{"compound": "amorphous multicomponent oxide with In, Ga and Zn cations in a mole ratio of 5:1:6", "system": "O atom (bonded to 2 In and 1 Zn; 2.92 Å from the defect) at interstitial H (charge +1; as a hydroxyl; nearest metals Ga at 2.4 Å, In at 2.6 Å, Zn at 2.9 Å, In at 3.1 Å and In at 3.2 Å)", "method": "HSE06 on r2SCAN geometries", "remark": "such values missed their lab check; a learned potential made the glass", "quadrupole coupling C_Q of ¹⁷O [MHz]": 6.44}
{"compound": "TaB₂", "space_group": "P6/mmm", "system": "interstitial Au (Auᵢ) diffusion", "method": "RPBE on r2SCAN geometries", "remark": "not checked against measurements", "migration barrier (within the (001) plane) [eV]": 3.78, "upper bound on the migration barrier (in all three dimensions) [eV]": 5.14, "solution energy at the highest saddle (against bulk Au) [eV]": 12.29, "energy of the true interstitial above the lowest form, where it takes a host atom's site [eV]": 4.93, "migration barrier as a true interstitial, never resting on a host atom's site [eV]": 0.24}
{"compound": "gas-phase protolysis SiH(N(CH3)2)3 + HCl → SiCl(N(CH3)2)3 + H2", "method": "ωB97M-V//ωB97X-D3(BJ)", "reaction enthalpy at 298 K [kJ/mol]": -108.4, "Gibbs energy of reaction at 100 °C and 1 bar [kJ/mol]": -101.0, "Gibbs energy of reaction at 200 °C and 1 bar [kJ/mol]": -99.1, "Gibbs energy of reaction at 300 °C and 1 bar [kJ/mol]": -97.5, "Gibbs energy of reaction at 400 °C and 1 bar [kJ/mol]": -96.0}
{"compound": "Ta5N6", "space_group": "P63/mcm", "system": "interstitial Fe", "method": "RPBE on r2SCAN geometries", "remark": "not checked against measurements", "solution energy (against bulk Fe) [eV]": 2.72}
{"compound": "Rh_W defect 1.5 Å below the W(100) surface", "method": "BEEF-vdW on rescaled rev-vdW-DF2 geometries", "remark": "the same calculation in rev-vdW-DF2 missed its lab check on pure metals", "substitution energy (Rh taken from solid Rh, W returned to solid W) [eV]": 0.86, "segregation energy (from the like site 4.6 Å deep, negative if this site is favored) [eV]": 0.13}
{"compound": "hydroxylated wurtzite ZnO(0001) (5.6 bridging OH/nm²)", "system": "N atom (in C6H15InN; bonded to 3 C; accepting an H bond from O) of the adsorbed product of the step O-H* + InMe2(dmp) → O-InMe(dmp)* + CH4 (dmp = 3-dimethylaminopropyl), 0.92 nm⁻² coverage", "method": "HSE06 ΔSCF on r2SCAN+rVV10 geometries", "remark": "not checked against measurements; the slab has an unscreened polarization field; the product may have lower forms", "core-level N 1s binding-energy shift (relative to N bonded to 3 C and In in gaseous InMe2(dmp)) [eV]": -2.36}
{"compound": "MgO(100), initially bare, with O swapped for 2 F at 5.7 nm⁻²", "system": "recoil ejection of Mg from the surface, kick along the outward normal to Mg, 1 Mg-O and 4 Mg-F bonds to the surface, 0.16 Å below the highest atom, 1.41 nm² cell at 0 K", "method": "r2SCAN molecular dynamics", "remark": "not checked against measurements; from the kinematics of one elastic head-on hit from behind, so not a sputtering threshold", "minimum He ion energy to give the threshold recoil [eV]": 27.1, "minimum Ne ion energy to give the threshold recoil [eV]": 13.3, "minimum Ar ion energy to give the threshold recoil [eV]": 14.0, "minimum Kr ion energy to give the threshold recoil [eV]": 18.8, "minimum Xe ion energy to give the threshold recoil [eV]": 24.9, "minimum electron energy to give the threshold recoil [keV]": 129}
{"compound": "amorphous Ga-Zn oxide (Ga:Zn = 1:1)", "system": "O atom (bonded to 1 Ga and 2 Zn; 3.14 Å from the defect) at an O vacancy (charge 0; the missing O was bonded to 1 Ga and 3 Zn; nearest metals Zn at 1.6 Å, Zn at 1.6 Å, Zn at 1.9 Å, Ga at 2.2 Å and Ga at 3.2 Å)", "method": "LAK on r2SCAN geometries", "remark": "such values missed their lab check; a learned potential made the glass", "quadrupole coupling C_Q of ¹⁷O [MHz]": 4.78}
{"compound": "Ge", "system": "Bi–vacancy pair (V_Ge–Bi_Ge), at the measured lattice, charge -2, spin 1/2, about Cs symmetry, nucleus: Ge with 4 Ge at 2.46 to 2.52 Å, 2.52 Å from the atom with the most spin, mean of 2 alike", "method": "r2SCAN on HSE06 geometries", "remark": "probably depends on the cell's size; sensitive to the k-mesh", "net spin on the atom (in its Voronoi cell) [electrons]": 0.052}
{"compound": "(1̄11) surface of monoclinic ZrO₂, hydroxylated with 4.5 bridging OH per nm²", "system": "reaction O-H* + Zr(MeCp)2Me(OMe) → O-Zr(MeCp)2(OMe)* + CH4 (first ligand exchange), lateral cell size 1.33 nm²", "method": "r2SCAN+rVV10", "remark": "this method missed its lab check on barriers", "activation barrier (from the adsorbed state) [eV]": 0.61, "transition-state energy (relative to the separated reactants) [eV]": -1.20, "reverse barrier (from the adsorbed products) [eV]": 1.90, "overall barrier (largest rise from any state to a later one, desorption included) [eV]": 0.61}
{"compound": "pristine (111) facet of Au", "system": "ordered monolayer of the carboxylic acid C13H23F3O2 (R-COOH → RCOO* + ½ H2, R = 12,12,12-trifluorododecyl)", "method": "rev-vdW-DF2", "remark": "this kind of calculation missed its lab check; without the herringbone reconstruction", "packing density with the lowest energy per molecule (out of 3.43, 3.92 and 4.58) [molecules/nm²]": 4.58}
{"compound": "GaSb (F-43m) with Ge on 3.12% of the Sb sites (5.5×10²⁰ cm⁻³)", "system": "periodic array of neutral dopants, at the undoped r2SCAN+rVV10 lattice, no spin-orbit coupling", "method": "DFT (r2SCAN)", "remark": "the same calculation in HSE06 missed its lab check", "calculated change in the band gap on doping (between the host-like band edges) [eV]": -0.033}
{"compound": "gaseous Mo(HCOO)Br3", "method": "PBE0-D3(BJ)//ωB97X-D3(BJ)", "remark": "the singlet is spin-contaminated, so the true gap may be twice this", "energy of the singlet relative to the triplet [kJ/mol]": 36.4}
{"compound": "C", "space_group": "Fd3̄m", "system": "Al_C at the 90° Shockley partial, Burgers vector 1/6⟨112⟩, line along ⟨110⟩, glide plane (111), core structure: glide set, with the double-period reconstruction, one defect per 10.1 Å of line", "method": "DFT (r2SCAN)", "distance from Al to its nearest atom (at the core, charge -1) [Å]": 1.81, "Löwdin charge of Al (at the core, charge -1) [e]": 0.98, "distance of its best site from the core's centre (charge -1) [Å]": 2.4, "excess Voronoi volume of its best site in the clean core (charge -1) [%]": 11.8}
{"compound": "lone H atom on monolayer h-BN (free-standing) with an SW (5-7-7-5) defect", "system": "the defect, once relaxed, is different on its two sides, one of which is termed upper", "method": "RPBE-D3(0) on r2SCAN+rVV10 geometries", "remark": "r2SCAN+rVV10 missed the one such barrier measured; the atom heals the defect; partly strain, at r2SCAN+rVV10's lattice constant", "energy relative to the free atom (at the transition state for passing through) [eV]": 0.40, "energy relative to ½ H2 (at the transition state for passing through) [eV]": 2.68, "energy relative to an adatom on the pristine sheet (at the transition state for passing through) [eV]": 0.45}
{"compound": "post-reactive complex in the gas-phase reaction of SiF₄ with CH₃C(O)OH to give SiF₃OC(CH₃)(O) and HF", "system": "in the singlet electronic state", "method": "ωB97X-D3(BJ)", "Si-F distance (bond that the reaction breaks) [Å]": 5.47, "Si-F Mayer bond order (bond that the reaction breaks)": 0.00, "H-O distance (bond that the reaction breaks) [Å]": 1.71, "H-O Mayer bond order (bond that the reaction breaks)": 0.08, "Si-O distance (bond that the reaction forms) [Å]": 1.65, "Si-O Mayer bond order (bond that the reaction forms)": 1.15}